Simulation summary

## Mg2SnSiAs4 in I-4, (100) surface, 9.0 Å film
GGA-PBEsol results
electron affinity: 3.89 eV